Simulation summary

According to r²SCAN, CoAl (Pm-3m, no. 221) ((110)[001] shear superimposed on a constant hydrostatic tensile stress of 2 GPa, other stress components relaxed, stress and strain relative to the hydrostatic state) (remark: run without spin, though a magnetic state lies lower at the highest stress) has an enthalpy per atom relative to the unsheared state at a shear strain of 21% of 209.4 meV per atom, an enthalpy per atom relative to the unsheared state at a shear strain of 24.5% of 269.2 meV per atom, an enthalpy per atom relative to the unsheared state at a shear strain of 28% of 331.0 meV per atom, an enthalpy per atom relative to the unsheared state at a shear strain of 31.5% of 392.9 meV per atom and an enthalpy per atom relative to the unsheared state at a shear strain of 35% of 453.7 meV per atom.